- orthorhombic K2SO4 [Fddd]: r2SCAN meta-GGA E_form -2.01 eV per atom; vs observed: K2SO4 (Pnma): formation enthalpy = -1434 kJ/mol, or -2.123 eV/atom (298 K)
- Li2PdGe [F-43m]: r²SCAN, from the optical spectrum free-carrier plasma frequency ωp 7.45 eV
- CdAs2 [I4122]: HSE06 with spin-orbit coupling VBM Rashba splitting coefficient calculated with HSE06 0.34 eV Å, HSE06 overall share of conduction-band-edge spins along a single axis 86 %, HSE06 lowest direct band gap minus fundamental band gap, both including spin–orbit coupling 0.58 eV, HSE06 overall share of valence-band-edge spins along a single axis 95 %, HSE06 VBM valley splitting 0.000 meV
- chalcopyrite ZnSiN2, temperature: 300, carriers: electrons, doping: 19: r²SCAN's bands with HSE06's correction to the gap (with spin-orbit coupling) calculated SOC-corrected band gap 4.59 eV